First-principles data

[DFT (LDA)] GaB2N2P (P3m1): formation enthalpy = -0.6 eV atom⁻¹
[DFT (LDA)] Zr2VSnSe8 (#164) (remark: doubtful: it includes the strain energy of another functional's geometry): formation enthalpy = -0.9 eV atom⁻¹
[PET-OMAD-S (machine-learned potential)] Y2Sc4InN7 (#8): formation enthalpy = -1.7 eV atom⁻¹
[SevenNet-l3i5 (machine-learned potential)] Mg4Hf2SiGeN8 (P1): formation enthalpy = -1.1 eV atom⁻¹
[DFT (PBEsol)] niobium dioxide (NbO2) (#141): formation enthalpy = -2.7 eV atom⁻¹ [experiment: NbO2 (I41/a): formation enthalpy = -795 kJ/mol, or -2.747 eV/atom (298 K)]
[DFT (PBE)] potassium tetrabromopalladate(II) (K2PdBr4) (#123): formation enthalpy = -1.3 eV atom⁻¹ [experiment: formation enthalpy = -938.1 kJ/mol (298 K)]
[r2SCAN+rVV10] zinc-blende SiGe: formation enthalpy = 0.0 eV atom⁻¹
[MACE-MPA-0 (machine-learned potential)] B2NP (P-4m2) (remark: doubtful: it relaxed to a cell whose proportions differ from the given one's by over 8%): formation enthalpy = -0.3 eV atom⁻¹
[SevenNet-l3i5+D3(BJ) (machine-learned potential)] lanthanum lutetium oxide (LaLuO3) (#156): formation enthalpy = -3.6 eV atom⁻¹
[DFT (LDA)] CsKMgSe2 (#115): formation enthalpy = -0.9 eV atom⁻¹
[PBE+D3(BJ)] CuBiPCl (#156): formation enthalpy = -0.2 eV atom⁻¹
[DFT (PBEsol)] Li2LuBiS4 (#12): formation enthalpy = -1.3 eV atom⁻¹
[SevenNet-l3i5 (machine-learned potential)] niobium oxyphosphate (NbPO5) (#9) (remark: doubtful: the cell's symmetry or starting geometry may have kept it from a lower structure): formation enthalpy = -2.1 eV atom⁻¹
[DFT (PBE)] BaPbTi2O6 (Pmm2): formation enthalpy = -2.7 eV atom⁻¹
[DFT (PBEsol)] Cd3HgS2Se2 (#25): formation enthalpy = -0.5 eV atom⁻¹
[revPBE] Cr6ZnGeC2 (#123) (remark: doubtful: it includes the strain energy of another functional's geometry): formation enthalpy = 0.1 eV atom⁻¹
[DFT (PBE)] AgMg2InSe4 (#8): formation enthalpy = -0.8 eV atom⁻¹
[PBE+U] cadmium ferrite (CdFe2O4) (#141): formation enthalpy = -1.6 eV atom⁻¹ [experiment: CdFe2O4 (Fd-3m): formation enthalpy = -1.5769 eV/atom (298 K)]
[LAK] Ti2SiGe (#12): formation enthalpy = -0.4 eV atom⁻¹
[DFT (PBE)] Al3Sn (I4/mmm) (remark: doubtful: it includes the strain energy of another functional's geometry): formation enthalpy = 0.2 eV atom⁻¹
[DFT (PBEsol)] InGa4P5 (#82): formation enthalpy = -0.4 eV atom⁻¹
[SevenNet-0 (machine-learned potential)] Sc3GaN4 (#123): formation enthalpy = -1.5 eV atom⁻¹
[DFT (r2SCAN)] platinum dioxide (PtO2) (#225) (remark: doubtful): formation enthalpy = -0.1 eV atom⁻¹ [experiment: PtO2 (phase not stated): formation enthalpy = -133.3 kJ/mol, or -0.4605 eV/atom]
[DFT (r2SCAN)] Ag3Sn4 (Amm2): formation enthalpy = 0.2 eV atom⁻¹